According to DFT (r2SCAN), Al3Ba2O18Sb3Sr4 (I4/mmm) has an atomic volume of 12.1 Å³ per atom.